Simulation summary

NiCoY₂B₂N₂ (P4̄m2, no. 115), B_N⁰ center, 32 atoms per supercell; PBEsol+DMFT; largest lasting moment of a d shell in the paramagnet 0.102 μB; largest instantaneous moment of a d shell 1.420 μB
RuSc₂LiO₆ (P2₁/c, no. 14), v_Ru⁰ center, pure-element reservoirs, 40-atom supercell; r2SCAN meta-GGA (remark: not the ground state); defect formation energy 8.75 eV
ordered YTe₀.₅S₀.₅ (R3m, no. 160); OFR2 (remark: doubtful: the average over energy may be far from the value at the Fermi level itself, and can even change the other way); density of states within about 0.4 eV of the Fermi level 0.321 states/eV per atom
(010) NiPdCo₄ surface (Amm2, no. 38), 7.6 Å thick film; HSE06 hybrid DFT; net moment 1.52 μB per atom
(101̄0) GaIn₂AgSc₄ surface (R3̄m, no. 166), 4.2 Å thick film; optPBE-vdW; work function 3.76 eV
In5GaN4As2 (Cm), neutral Ga interstitial, 24-atom cell; r2SCAN meta-GGA; density of states within about 0.4 eV of the Fermi level 0.112 states/eV per atom
copper(I) dicyanamide (Cmcm, no. 63), Ge_N center (next to 1 C), 1 out of 24; rev-vdW-DF2; net spin moment of the cell 1.001 μB; largest spin moment on one atom 0.165 μB
In₅N₃P₂ (Cm, no. 8), Pb_In center (site 3 of 5), 1 out of 15; BEEF-vdW; substitution energy 1.24 eV
TiTaMo2 (P4/mmm), Sc substituting for Ta, 1 in 8; r2SCAN meta-GGA; substitution energy 1.46 eV
Sc2SiSe (Cmcm), (001) surface, 3.7 Å film; r2SCAN meta-GGA; mean distance to the nearest neighbour 2.589 Å; distance between the film's outermost nuclei 2.593 Å; shortest distance between two atoms 2.446 Å
MoSc₂O₆ (P4₂/mnm, no. 136), v_Mo⁰ center, 36 atoms per supercell; r2SCAN meta-GGA; net spin moment of the cell 2 μB; largest spin moment on one atom 0.798 μB
NiPt₃Fe₂ (P4/mmm, no. 123); SevenNet-l3i5 (machine-learned potential); volume 13.7 Å³ per atom
Ga₄RhLaSi₂ (P4/mmm, no. 123); HSE06 hybrid DFT; elastic constant C33 151.2 GPa; elastic constant C44 54.22 GPa; Poisson's ratio (Hill average) 0.327; longitudinal speed of sound in a polycrystal 4.840 km/s; transverse speed of sound in a polycrystal 2.455 km/s; elastic Debye temperature 311.0 K
(001) ReSrF₆ surface (Fm3̄m, no. 225), 13.0 Å thick film; r2SCAN meta-GGA; largest spin moment on one atom 1.776 μB
Pd₄Ge₄Se₃S (P1, no. 1); HSE06 hybrid DFT (remark: doubtful: it includes the strain energy of another functional's geometry); energy of mixing from PdGeS and PdGeSe in the Pca21 structure 6.928 meV/atom
Al₃Fe₄V (P4/mmm, no. 123), Va_Al⁰ center (site 1 of 2), 32 atoms per supercell; r2SCAN meta-GGA (remark: doubtful); density of states within about 0.4 eV of the Fermi level 0.617 states/eV per atom; spin polarisation near the Fermi level -37.65 %; net spin moment of the cell 13.3 μB; largest spin moment on one atom 2.118 μB
(100) Ni₂LaSi₂ surface (P4/nmm, no. 129), 6.1 Å thick film; HSE06 hybrid DFT; density of states within about 0.2 eV of the Fermi level 0.436 states/eV per atom
triiron aluminide (I4/mmm, no. 139); GGA-PBEsol; volume 11.3 Å³ per atom
sodium hexachloropalladate(IV) (R3̄, no. 148), nanosheet, 4-layer; HSE06+D3 (remark: doubtful: the cell may not be fully relaxed); ionization potential 8.65 eV
SnSi3Ge4C8 (Fmm2); GGA-PBEsol; energy of formation 0.21 eV per atom
tetragonal AlPt₃ (P4/mbm, no. 127), Lu_Pt center (site 2 of 3), 1 out of 24; HSE06 hybrid DFT; density of states within about 0.4 eV of the Fermi level 0.343 states/eV per atom
Ni₂Nb (I4/mmm, no. 139), v_Nb⁰ center, 27 atoms per supercell; r2SCAN meta-GGA; mean outward shift of the defect site's first shell of neighbours -0.007 Å; largest shift of a host atom 0.557 Å
WAlO4 (Cmmm), K substituting for W, 1 in 4; GGA-PBEsol; substitution energy 4.68 eV
GaIr₂Ca₂Si (P4mm, no. 99), Y_Ca center (8-fold site), 1 out of 8; r2SCAN meta-GGA; density of states within about 0.4 eV of the Fermi level 0.414 states/eV per atom
ReMoS₃Se (Cm, no. 8), nanosheet, 1 monolayer; HSE06+D3(BJ) (remark: doubtful); work function 4.26 eV
YSc4Pd5 (P4/mmm), (101) surface, 6.5 Å film; GGA-PBEsol; density of states within about 0.2 eV of the Fermi level 0.806 states/eV per atom
(101̄0) Zn₃Co₂Hf₃ surface (P6̄2m, no. 189), 5.8 Å thick film; r2SCAN meta-GGA; density of states within about 0.2 eV of the Fermi level 0.769 states/eV per atom
(110) Co₄Mn surface (I4/m, no. 87), 7.7 Å thick film; r2SCAN meta-GGA; net moment 2.25 μB per atom
Ni₆Fe (R3̄, no. 148); DFT-LDA; net moment 0.93 μB per atom
rock-salt ZnO (Fm-3m); DD-PBE0; theoretical widest gap near the Fermi level 2.675 eV; theoretical gap between filled and empty levels 2.675 eV [observed: ZnO (phase not stated): band gap 3.2 eV (near room temperature)]
TiVO4 (C2221), (110) surface, 13.8 Å film; HSEsol; theoretical band gap 1.31 eV
nickel monosilicide (P4/mmm, no. 123); r2SCAN meta-GGA; lattice constant a 2.583 Å; lattice constant c 3.277 Å; density 6.593 g/cm³; mean distance to the nearest neighbour 2.453 Å; shortest distance between two atoms 2.453 Å [observed: NiSi (Pnma): density 5.927 g/cm³ (X-ray)]